Computed values

| crystal | space group | case | functional | remark | result |
|---|---|---|---|---|---|
| La3N2S | P-3m1 | (11-20) surface, 7.6 Å film | DFT-PBEsol | - | work function 2.43 eV |
| Cu3AsS4 | P-43m | - | DFT-HSE06 | - | density of states within about 0.4 eV of the Fermi level 0.158 states/eV per atom |
| cubic MgGa12 | Im-3 | (001) facet, 7.7 Å thick film | mTASK | doubtful | density of states within about 0.2 eV of the Fermi level 0.318 states/eV per atom |
| tetragonal Ta3W2Ru | P4/mmm | (110) facet, 6.8 Å thick film | PET-OMAD-S (machine-learned potential) | - | surface energy 3.03 J/m² |
| monoclinic CaSb2F12 | C2 | - | r²SCAN+D3(BJ) | - | mean electron effective mass 0.85 electron masses |
| tetragonal ScHfAg4 | P4/mmm | (101) facet, 13.0 Å thick film | DFT (LDA) | - | density of states within about 0.2 eV of the Fermi level 0.839 states/eV per atom |
| hexagonal HfRh6Ge3P | P-6m2 | neutral H at an interstitial site, 33-atom cell, μi = μi(pure element) | DFT-PBEsol | - | formation energy 0.40 eV |
| Mg2RhAl3 | P63/mmc | (10-10) surface, 4.5 Å film | DFT-HSE06 | - | calculated band gap 0.00 eV |